{"compound": "O vacancy with added 2 H near the interface of nitrided SiO2 on the polar faces of 4H-SiC", "system": "0.9 Å into the amorphous SiO2 from interface 1, the Si face, (0001), of 4H-SiC against nitrided SiO2", "method": "TASK", "remark": "one site in one model; shallow levels aren't counted", "stable charge state in the p-type limit (EF at the top of the 4H-SiC valence band) [e]": 2, "defect charge state with the Fermi level at the conduction band edge of 4H-SiC [e]": 0.00}